Formula; Symmetry; System; Functional; Remark; Surface energy [J/m2]
cubic GeTe (311) surface; -; -; r²SCAN; perhaps lowered by a distortion; 0.24
Sc2Nb2VIn; P4/mmm; (001) surface; PBEsol; -; 1.33
Cs₂Au₃ (103) surface; Immm, orthorhombic; -; r2SCAN+rVV10; perhaps lowered by a distortion; 0.40
YScO₃ (11-20) surface; R-3, rhombohedral; -; r2SCAN+rVV10; -; 1.53
GeSi₇C₈ (112) surface; P-4m2, tetragonal; -; r²SCAN; -; 3.81
Fe₅Co₃ (310) surface; Im-3m, cubic; -; r²SCAN; -; 2.91
Ta9WGa6C2; P312; (2-1-12) surface; r²SCAN; -; 2.49
CsRb₂Hf₃Ge₃TaO₁₆ (10-1) surface; Cm, monoclinic; -; r²SCAN; -; 0.69
Hf₂Nb₉Tc (001) surface; C2/m, monoclinic; -; r²SCAN; -; 1.85
Ti2AlN; P63/mmc; (10-10) surface; r²SCAN; -; 1.87
LiMgGeSi₂N₅ (100) surface; P2₁, monoclinic; -; r²SCAN; -; 1.54
YNi₂InO₇ (101) surface; P4₁22, tetragonal; no spin; r2SCAN+U; may be polar; 1.49
Al4SnSb2Se; I-42m; (100) surface; r²SCAN; -; 0.68
Ta3V5N10; Cmcm; (201) surface; r²SCAN; -; 2.05
Hf₂Zr₂CN₃ (01-18) surface; R-3m, rhombohedral; -; r²SCAN; -; 1.66
Os7Ga12Al12; Pm-3; (100) surface; r²SCAN; -; 1.43
NiPtO₃ (10-3) surface; P2₁/c, monoclinic; -; r²SCAN; -; 1.54
PdPtHg2; I4/mmm; (111) surface; r²SCAN; -; 0.97
NbBe₂C₂ (0001) surface; P-3m1, trigonal; -; r²SCAN; -; 1.74
Mo₂Tc (116) surface; I4/mmm, tetragonal; -; r2SCAN+rVV10; -; 3.35
LiY3MgAs4; R3m; (0001) surface; r2SCAN+rVV10; -; 1.02
TiTaO₃N (111) surface; P2₁2₁2₁, orthorhombic; -; r²SCAN; perhaps lowered by a distortion; 1.42
Zr₃Ru₂CuIn₃ (21-31) surface; P-62m, hexagonal; -; r²SCAN; -; 1.59
HfZr₃N₄ (100) surface; Pm-3m, cubic; -; r²SCAN; -; 1.61